First-principles data

wurtzite AlN with Ca on 16.7% of the cation sites and Si on 16.7% of the cation sites ((0001) film at +1% biaxial strain, one quasi-random Al32Ca8Si8N48 cell, uniform polarization reversal through the layered hexagonal structure) was studied in r2SCAN+rVV10 (remark: this method missed its lab check; real films switch at far lower fields), where its intrinsic coercive field from the path's steepest slope (forward) equals 37.4 MV/cm and its intrinsic coercive field from the path's steepest slope (backward) equals 38.7 MV/cm.
polar orthorhombic (Pca21) HfO2 with Al on 3.12% of the cation sites and H on 1.56% of the anion sites (stress-free, one quasi-random Hf31AlO63H cell, uniform polarization reversal through the tetragonal structure) was studied in r2SCAN meta-GGA (remark: the same calculation in r2SCAN+rVV10 missed its lab check; the tetragonal structure is distorted; real films switch at far lower fields), where its intrinsic coercive field from the path's steepest slope (forward) equals 18.8 MV/cm and its intrinsic coercive field from the path's steepest slope (backward) equals 16.1 MV/cm.
Pca21-phase HfO2 with magnesium on 3.12% of its cation sites, 1.56% of its O sites vacant to compensate and a further 1.56% vacant without compensation (zero stress, single Hf31MgO62 SQS, homogeneous polarization switching via Pbcm, O ions crossing the cation planes) was studied in DFT-LDA (remark: the same calculation in r2SCAN+rVV10 missed its lab check; real films switch at far lower fields), where its intrinsic coercive field from the path's steepest slope (forward) equals 17.7 MV/cm and its intrinsic coercive field from the path's steepest slope (backward) equals 17.8 MV/cm.
wz-Al0.67Sc0.33N with a cation-site Y concentration of 16.7% ((0001) film, -1% biaxial strain, Al24Sc16Y8N48 SQS cell, homogeneous polarization switching via the h-BN-like structure) was studied in r2SCAN meta-GGA (remark: the same calculation in r2SCAN+rVV10 missed its lab check; real films switch at far lower fields), where its intrinsic coercive field from the path's steepest slope (forward) equals 21.8 MV/cm and its intrinsic coercive field from the path's steepest slope (backward) equals 22.4 MV/cm.
Within r2SCAN meta-GGA, polar orthorhombic (Pca21) HfO2 with Tm on 12.5% of the cation sites and compensating vacancies on 3.12% of the O sites (zero stress, single Hf28Tm4O62 SQS, homogeneous polarization switching via Pbcm, O ions crossing the cation planes) (remark: the same calculation in r2SCAN+rVV10 missed its lab check; real films switch at far lower fields) is found to have an intrinsic coercive field from the path's steepest slope (forward) of 24.8 MV/cm and an intrinsic coercive field from the path's steepest slope (backward) of 31.1 MV/cm.
HfO2:Ti (Pca2₁, Ti on 6.25% of cation sites) (Hf30Ti2O64 SQS (one configuration), (001) film strained biaxially by +1%, collective polarization reversal with role reversal of polar and spacer layers) was studied in DFT-LDA (remark: the same calculation in r2SCAN+rVV10 missed its lab check; real films switch at far lower fields), where its intrinsic coercive field from the path's steepest slope (forward) equals 36.4 MV/cm and its intrinsic coercive field from the path's steepest slope (backward) equals 33.2 MV/cm.
Within DFT-LDA, polar orthorhombic (Pca21) HfO2 with Y on 6.25% of the cation sites and compensating vacancies on 1.56% of the O sites (Hf30Y2O63 SQS (one configuration), (111) film strained biaxially by -2%, collective polarization reversal, o-t-o path) (remark: the same calculation in r2SCAN+rVV10 missed its lab check; real films switch at far lower fields) is found to have an intrinsic coercive field from the path's steepest slope (forward) of 11.7 MV/cm and an intrinsic coercive field from the path's steepest slope (backward) of 9.9 MV/cm.
Within r2SCAN+rVV10, ZrO2:(Sr,W) in the polar Pca2₁ phase, on 3.12% and 3.12% of cation sites respectively (zero external stress, one special quasi-random Zr30SrWO64 cell, domain-wall-free switching with interchange of the spacer and polar layers) (remark: this method missed its lab check; real films switch at far lower fields) is found to have an intrinsic coercive field from the path's steepest slope (forward) of 8.0 MV/cm and an intrinsic coercive field from the path's steepest slope (backward) of 7.5 MV/cm.
Within r2SCAN+rVV10, polar orthorhombic (Pca21) Hf0.25Zr0.75O2 with Sc on 6.25% of the cation sites and compensating vacancies on 1.56% of the O sites (zero stress, single Zr23Hf7Sc2O63 SQS, homogeneous polarization switching via Pbcm, O ions crossing the cation planes) (remark: this method missed its lab check; real films switch at far lower fields) is found to have an intrinsic coercive field from the path's steepest slope (forward) of 15.9 MV/cm and an intrinsic coercive field from the path's steepest slope (backward) of 15.5 MV/cm.
Within DFT-LDA, polar orthorhombic ZrO2 (space group Pca2_1) with 3.12% of the cations replaced by La and 1.56% of the anions replaced by Cl (zero stress, single Zr31LaO63Cl SQS, homogeneous polarization switching via Pbcm, O ions crossing the cation planes) (remark: the same calculation in r2SCAN+rVV10 missed its lab check; real films switch at far lower fields) is found to have an intrinsic coercive field from the path's steepest slope (forward) of 15.1 MV/cm and an intrinsic coercive field from the path's steepest slope (backward) of 14.0 MV/cm.
HfO2:(Al,Nb) in the polar Pca2₁ phase, on 6.25% and 6.25% of cation sites respectively (Hf28Al2Nb2O64 SQS (one configuration), (001) film strained biaxially by 0%, collective polarization reversal, o-t-o path) was studied in GGA-PBEsol (remark: the same calculation in r2SCAN+rVV10 missed its lab check; the tetragonal structure is distorted; real films switch at far lower fields), where its intrinsic coercive field from the path's steepest slope (forward) equals 14.3 MV/cm and its intrinsic coercive field from the path's steepest slope (backward) equals 15.3 MV/cm.
Within r2SCAN meta-GGA, Hf0.5Zr0.5O2:(La,W) in the polar Pca2₁ phase, on 6.25% and 3.12% of cation sites respectively (unstressed, one Zr15Hf14La2WO64 SQS, uniform polarization inversion, polar → tetragonal → reversed polar) (remark: the same calculation in r2SCAN+rVV10 missed its lab check; real films switch at far lower fields) is found to have an intrinsic coercive field from the path's steepest slope (forward) of 9.8 MV/cm and an intrinsic coercive field from the path's steepest slope (backward) of 11.2 MV/cm.
Within GGA-PBEsol, HfO2:(Ca,W) in the polar Pca2₁ phase, on 3.12% and 3.12% of cation sites respectively (zero stress, single Hf30CaWO64 SQS, homogeneous polarization switching via Pbcm, O ions crossing the cation planes) (remark: the same calculation in r2SCAN+rVV10 missed its lab check; real films switch at far lower fields) is found to have an intrinsic coercive field from the path's steepest slope (forward) of 19.7 MV/cm and an intrinsic coercive field from the path's steepest slope (backward) of 21.5 MV/cm.
Within DFT-LDA, magnesium- and silicon-codoped wurtzite Al0.75Sc0.25N, with 4.17% and 4.17% of cation sites occupied, respectively (unstressed, one Al32Sc12Si2Mg2N48 SQS, uniform polarity inversion across the flat-layer hexagonal state) (remark: the same calculation in r2SCAN+rVV10 missed its lab check; real films switch at far lower fields) is found to have an intrinsic coercive field from the path's steepest slope (forward) of 13.0 MV/cm and an intrinsic coercive field from the path's steepest slope (backward) of 12.6 MV/cm.
zinc- and titanium-codoped wurtzite GaN, with 8.33% and 8.33% of cation sites occupied, respectively ((0001) film, 0% biaxial strain, Ga40Zn4Ti4N48 SQS cell, homogeneous polarization switching via the h-BN-like structure) was studied in DFT-LDA (remark: the same calculation in r2SCAN+rVV10 missed its lab check; real films switch at far lower fields), where its intrinsic coercive field from the path's steepest slope (forward) equals 37.4 MV/cm and its intrinsic coercive field from the path's steepest slope (backward) equals 36.8 MV/cm.
Within GGA-PBEsol, polar orthorhombic ZrO2 (space group Pca2_1) with 3.12% of the cations replaced by Y and 1.56% of the anions replaced by Cl (zero external stress, one special quasi-random Zr31YO63Cl cell, domain-wall-free switching with interchange of the spacer and polar layers) (remark: the same calculation in r2SCAN+rVV10 missed its lab check; another path to the same state is lower; real films switch at far lower fields) is found to have an intrinsic coercive field from the path's steepest slope (forward) of 13.4 MV/cm and an intrinsic coercive field from the path's steepest slope (backward) of 11.4 MV/cm.
Within r2SCAN+rVV10, polar orthorhombic (Pca21) Hf0.75Zr0.25O2 with Gd on 12.5% of the cation sites and compensating vacancies on 3.12% of the O sites (zero external stress, one special quasi-random Hf21Zr7Gd4O62 cell, domain-wall-free switching with interchange of the spacer and polar layers) (remark: this method missed its lab check; real films switch at far lower fields) is found to have an intrinsic coercive field from the path's steepest slope (forward) of 8.8 MV/cm and an intrinsic coercive field from the path's steepest slope (backward) of 1.6 MV/cm.
polar orthorhombic (Pca21) Hf0.75Zr0.25O2 with Ca on 6.25% of the cation sites and compensating vacancies on 3.12% of the O sites (zero external stress, one special quasi-random Hf23Zr7Ca2O62 cell, domain-wall-free switching with interchange of the spacer and polar layers) was studied in r2SCAN+rVV10 (remark: this method missed its lab check; real films switch at far lower fields), where its intrinsic coercive field from the path's steepest slope (forward) equals 9.7 MV/cm and its intrinsic coercive field from the path's steepest slope (backward) equals 5.1 MV/cm.
Within DFT-LDA, polar orthorhombic (Pca21) HfO2 with C on 1.56% of the anion sites and compensating vacancies on 1.56% of the O sites (stress-free, Hf32CO62 cell, uniform polarization reversal through the tetragonal structure) (remark: the same calculation in r2SCAN+rVV10 missed its lab check; real films switch at far lower fields) is found to have an intrinsic coercive field from the path's steepest slope (forward) of 12.2 MV/cm and an intrinsic coercive field from the path's steepest slope (backward) of 12.4 MV/cm.
Within DFT-LDA, Pca2_1 Hf0.5Zr0.5O2:(Al,Gd) with 6.25% Al and 6.25% Gd on the cation sublattice and 3.12% charge-compensating V_O on the O sublattice (zero stress, single Hf14Zr14Al2Gd2O62 SQS, homogeneous polarization switching via Pbcm, O ions crossing the cation planes) (remark: the same calculation in r2SCAN+rVV10 missed its lab check; real films switch at far lower fields) is found to have an intrinsic coercive field from the path's steepest slope (forward) of 15.3 MV/cm and an intrinsic coercive field from the path's steepest slope (backward) of 17.7 MV/cm.
Within r2SCAN meta-GGA, polar orthorhombic (Pca21) Hf0.5Zr0.5O2 with Sr on 6.25% of the cation sites and compensating vacancies on 3.12% of the O sites (Hf15Zr15Sr2O62 SQS (one configuration), (111) film strained biaxially by -2%, collective polarization reversal with role reversal of polar and spacer layers) (remark: the same calculation in r2SCAN+rVV10 missed its lab check; real films switch at far lower fields) is found to have an intrinsic coercive field from the path's steepest slope (forward) of 6.6 MV/cm and an intrinsic coercive field from the path's steepest slope (backward) of 1.6 MV/cm.
HfO2:Sn (Pca2₁, Sn on 6.25% of cation sites) ((001)-oriented film at -2% epitaxial strain, biaxial, one Hf30Sn2O64 special quasirandom structure, uniform switching through the Pbcm phase, oxygen ions passing through the cation planes) was studied in GGA-PBEsol (remark: the same calculation in r2SCAN+rVV10 missed its lab check; real films switch at far lower fields), where its intrinsic coercive field from the path's steepest slope (forward) equals 21.5 MV/cm and its intrinsic coercive field from the path's steepest slope (backward) equals 21.4 MV/cm.
Within DFT-LDA, polar orthorhombic ZrO2 (space group Pca2_1) with 6.25% of the cations replaced by Y and 3.12% of the anions replaced by H (zero stress, single Zr30Y2O62H2 SQS, homogeneous polarization switching via Pbcm, O ions crossing the cation planes) (remark: the same calculation in r2SCAN+rVV10 missed its lab check; real films switch at far lower fields) is found to have an intrinsic coercive field from the path's steepest slope (forward) of 13.9 MV/cm and an intrinsic coercive field from the path's steepest slope (backward) of 13.9 MV/cm.
wurtzite Al0.75Sc0.25N with Mg on 4.17% of the cation sites and Hf on 4.17% of the cation sites (stress-free, one quasi-random Al32Sc12Hf2Mg2N48 cell, uniform polarization reversal through the layered hexagonal structure) was studied in r2SCAN meta-GGA (remark: the same calculation in r2SCAN+rVV10 missed its lab check; real films switch at far lower fields), where its intrinsic coercive field from the path's steepest slope (forward) equals 14.3 MV/cm and its intrinsic coercive field from the path's steepest slope (backward) equals 12.8 MV/cm.
polar orthorhombic (Pca21) HfO2 with In on 6.25% of the cation sites and compensating vacancies on 1.56% of the O sites ((111)-oriented film at -2% epitaxial strain, biaxial, one Hf30In2O63 special quasirandom structure, uniform switching through the Pbcm phase, oxygen ions passing through the cation planes) was studied in r2SCAN meta-GGA (remark: the same calculation in r2SCAN+rVV10 missed its lab check; real films switch at far lower fields), where its intrinsic coercive field from the path's steepest slope (forward) equals 22.4 MV/cm and its intrinsic coercive field from the path's steepest slope (backward) equals 19.4 MV/cm.
calcium- and niobium-codoped wurtzite GaN, with 33.3% and 16.7% of cation sites occupied, respectively (unstressed, one Ga24Ca16Nb8N48 SQS, uniform polarity inversion across the flat-layer hexagonal state) was studied in GGA-PBEsol (remark: the same calculation in r2SCAN+rVV10 missed its lab check; real films switch at far lower fields), where its intrinsic coercive field from the path's steepest slope (forward) equals 13.0 MV/cm and its intrinsic coercive field from the path's steepest slope (backward) equals 14.4 MV/cm.
HfO2:(La,Ta) in the polar Pca2₁ phase, on 6.25% and 6.25% of cation sites respectively ((001)-oriented film at +2% epitaxial strain, biaxial, one Hf28La2Ta2O64 special quasirandom structure, uniform switching through the Pbcm phase, oxygen ions passing through the cation planes) was studied in DFT-LDA (remark: the same calculation in r2SCAN+rVV10 missed its lab check; real films switch at far lower fields), where its intrinsic coercive field from the path's steepest slope (forward) equals 16.6 MV/cm and its intrinsic coercive field from the path's steepest slope (backward) equals 16.7 MV/cm.
Within r2SCAN+rVV10, wz-AlN with a cation-site Y concentration of 8.33% ((0001) film, +3% biaxial strain, Al44Y4N48 SQS cell, homogeneous polarization switching via the h-BN-like structure) (remark: this method missed its lab check; real films switch at far lower fields) is found to have an intrinsic coercive field from the path's steepest slope (forward) of 22.7 MV/cm and an intrinsic coercive field from the path's steepest slope (backward) of 22.5 MV/cm.
strontium- and zirconium-codoped wurtzite GaN, with 12.5% and 12.5% of cation sites occupied, respectively (unstressed, one Ga36Sr6Zr6N48 SQS, uniform polarity inversion across the flat-layer hexagonal state) was studied in GGA-PBEsol (remark: the same calculation in r2SCAN+rVV10 missed its lab check; real films switch at far lower fields), where its intrinsic coercive field from the path's steepest slope (forward) equals 26.5 MV/cm and its intrinsic coercive field from the path's steepest slope (backward) equals 26.2 MV/cm.
polar orthorhombic (Pca21) Hf0.5Zr0.5O2 with Sr on 3.12% of the cation sites and compensating vacancies on 1.56% of the O sites ((111) film at -2% biaxial strain, one quasi-random Zr16Hf15SrO63 cell, uniform polarization reversal with the polar and spacer layers swapping roles) was studied in r2SCAN meta-GGA (remark: the same calculation in r2SCAN+rVV10 missed its lab check; real films switch at far lower fields), where its intrinsic coercive field from the path's steepest slope (forward) equals 9.9 MV/cm and its intrinsic coercive field from the path's steepest slope (backward) equals 4.7 MV/cm.
Within GGA-PBEsol, ZrO2:Ce (Pca2₁, Ce on 6.25% of cation sites) ((001)-oriented film at +3% epitaxial strain, biaxial, one Zr30Ce2O64 special quasirandom structure, uniform switching through the Pbcm phase, oxygen ions passing through the cation planes) (remark: the same calculation in r2SCAN+rVV10 missed its lab check; real films switch at far lower fields) is found to have an intrinsic coercive field from the path's steepest slope (forward) of 13.5 MV/cm and an intrinsic coercive field from the path's steepest slope (backward) of 13.4 MV/cm.
12.5 cat% Al-doped polar orthorhombic ZrO2 (Pca21) with charge-compensating vacancies on 3.12% of the oxygen sites and dopants sequentially filling neighboring cation layers perpendicular to the c axis (zero stress, Zr28Al4O62 supercell, homogeneous switching via Pbcm with O atoms crossing the cation planes) was studied in r2SCAN+rVV10 (remark: this method missed its lab check; the polar phase is strongly distorted; real films switch at far lower fields), where its intrinsic coercive field from the path's steepest slope (forward) equals 14.5 MV/cm and its intrinsic coercive field from the path's steepest slope (backward) equals 14.5 MV/cm.